When sulvanite NbCu3Te4 is calculated with r2SCAN+rVV10, for one domain at 0 K, the magnitude of the longitudinal piezoelectric coefficient d_33 along c is 0.0 pC/N.
We ran r2SCAN, for one domain at 0 K on wurtsalt ZrZnN2 in P3m1 and found that its magnitude of the longitudinal piezoelectric coefficient d_33 along c is 1.6 pC/N.
When CaPrCrO4 in Cmc21 is calculated with r2SCAN+U, for one domain at 0 K, the magnitude of the longitudinal piezoelectric coefficient d_33 along c is 1.7 pC/N.
We ran r2SCAN, for one domain at 0 K on ScAsO3 in R3m and found that its magnitude of the longitudinal piezoelectric coefficient d_33 along c is 1.8 pC/N.
We ran r2SCAN+rVV10, for one domain at 0 K on stannite-type ZnCu2SiTe4 and found that its magnitude of the longitudinal piezoelectric coefficient d_33 along c is 0.0 pC/N.
When AgGaGeO4 in R3c is calculated with r2SCAN, for one domain at 0 K, the magnitude of the longitudinal piezoelectric coefficient d_33 along c is 8.3 pC/N.
We ran r2SCAN+U+rVV10, for one domain at 0 K on Ti5Fe7O18 in P1 and found that its magnitude of the longitudinal piezoelectric coefficient d_33 along c is 1.7 pC/N.
When HgLi2SiO4 in I-42m is calculated with r2SCAN, for one domain at 0 K, the magnitude of the longitudinal piezoelectric coefficient d_33 along c is 0.0 pC/N.
We ran r2SCAN, for one domain at 0 K on rhombohedral BiFeO3 in R3c and found that its magnitude of the longitudinal piezoelectric coefficient d_33 along c is 17.1 pC/N.
When Zn2GeSe4 in I-42m is calculated with r2SCAN, for one domain at 0 K, the magnitude of the longitudinal piezoelectric coefficient d_33 along c is 0.0 pC/N.
We ran r2SCAN, for one domain at 0 K on Li2ZnSiO4 in Pmn21 and found that its magnitude of the longitudinal piezoelectric coefficient d_33 along c is 6.6 pC/N.
When Mg2CdS3 in Fdd2 is calculated with r2SCAN, for one domain at 0 K, the magnitude of the longitudinal piezoelectric coefficient d_33 along c is 0.0 pC/N.